{"compound": "freestanding nanosheet of polar Pmn2_1-phase HfO2 with (110) faces and 5 cation layers", "system": "Miller indices referred to a 3.4 × 5.1 × 3.8 Å cell, 4 H2O adsorbed per 47 Å² surface cell on each side", "method": "PBEsol on r2SCAN+rVV10 geometries", "remark": "the same calculation in r2SCAN+rVV10 missed its lab check", "surface formation energy (mean of both faces, relative to the crystal and free H2O at 0 K) [J/m²]": -0.45, "mean H2O uptake energy per molecule, relative to the adsorbate-free film (negative if downhill) [eV]": -1.302}
{"compound": "unsupported (100) nanosheet comprising 6 cationic layers of antipolar Pbca-ZrO2", "system": "indexed with a = 10.1 Å, b = 5.3 Å, c = 5.1 Å, 1 × (O → 2 F) per 27 Å² surface cell on each side", "method": "HSE06 on r2SCAN+rVV10 geometries", "remark": "not checked against measurements", "surface formation energy (mean of both faces, relative to the crystal and free HF and H2O at 0 K) [J/m²]": 0.30, "ΔE vs. bulk m-phase (P21/c) and free HF and H2O at 0 K [meV per cation]": 139.4, "total energy of the corresponding bulk phase relative to the bulk m-phase (P21/c) [meV per cation]": 55.1, "ΔE_rxn per O exchanged for 2 F (clean-slab reference, HF consumed, H2O formed, negative if favored) [eV]": -2.420, "abs. face-to-face vacuum-level offset [eV]": 0.00, "ΔIP vs. bare film (bulk VBM reference, mean of both surfaces) [eV]": 1.32}
{"compound": "freestanding (110)-oriented nonpolar Pbcn Hf0.5Zr0.5O2 thin film with a thickness of 6 cation layers", "system": "Miller indices referred to a 5.0 × 5.7 × 5.2 Å cell, alternating Hf and Zr planes, clean surface", "method": "r2SCAN on r2SCAN+rVV10 geometries", "remark": "not checked against measurements", "surface formation energy (mean of both faces) [J/m²]": 1.55, "E_rel (reference: bulk monoclinic P21/c) [meV per cation]": 423.8, "total energy of the corresponding bulk phase relative to the bulk m-phase (P21/c) [meV per cation]": 107.5, "abs. face-to-face vacuum-level offset [eV]": 0.01}